When Si substituting for Mo at the Σ3 (111)[1-10] symmetric tilt grain boundary in bcc Mo (one Si atom per 0.17 nm² of boundary, pulled along its normal at 0 K with the lateral lattice held, 30-site bicrystal 4.5 Å across at its narrowest with boundaries 14 Å apart) is calculated with RPBE (remark: not checked against measurements; usually a few % past an instability), the ideal tensile strength σ_max (peak normal stress) is 26.3 GPa.